First-principles data

LaGdAc2O6 (space group Pm) by r²SCAN → enthalpy of formation -3.62 eV atom⁻¹
TiTaS4 (space group Cm) by r2SCAN+rVV10 → interlayer slip barrier per unit area 1.40 meV/Å^2, barrier height for layer gliding (at the higher-barrier gap where there are two) 1.40 meV/Å^2
cubic Ag$_{2}$BeCl$_{4}$ (space group Fd-3m) by r²SCAN → density 4.19 g/cm^3, energy above the convex hull of competing phases 43 meV per atom, energy of cohesion 3.14 eV atom⁻¹
orthorhombic AlO$_{3}$Y (space group Cmcm) by r²SCAN → density 5.35 g/cm^3, energy of cohesion 6.76 eV atom⁻¹ [lab value: AlO3Y (perovskite, Pnma): density = 5.37 g/cm³ (single crystal)]